Calculated properties

With r²SCAN+rVV10, we obtain for BaTeSe₂ (Pm) a net magnetic moment μ of 0.0 μB/atom.

With B3LYP, we obtain for cubic PbZrO₃ (Pm-3m) a net magnetic moment μ of 0.0 μB/atom.

Calculations on La₃Mg₂ (I4/mmm) with optB86b-vdW yield a net magnetic moment μ of 0.0 μB/atom.

With HSE06+D3, we obtain for GaP a net magnetic moment μ of 0.0 μB/atom.

With r²SCAN, we obtain for Li₄Fe₃Ti₃Nb₂O₁₆ (P1) a net magnetic moment μ of 0.0 μB/atom.

With r²SCAN, we obtain for Ge₁₅RuTe₈Se₈ (P1) a net magnetic moment μ of 0.0 μB/atom.

With r²SCAN, we obtain for YMnSn₂ (C2/m) a net magnetic moment μ of 0.0 μB/atom.

With r²SCAN, we obtain for Ru3Ir (P63/mmc) a net magnetic moment μ of 0.0 μB/atom.

With r²SCAN+rVV10, we obtain for TaRhSi (Pnma) a net magnetic moment μ of 0.0 μB/atom.

With r²SCAN+rVV10, we obtain for Zr₄BN₃ (R-3m) a net magnetic moment μ of 0.0 μB/atom.

With r²SCAN+U, we obtain for Bi₂CoMnO₆ (C2/c) a net magnetic moment μ of 0.6 μB/atom.

Calculations on Ti₁₅VN₁₆ (Im-3m) with r²SCAN yield a net magnetic moment μ of 0.0 μB/atom.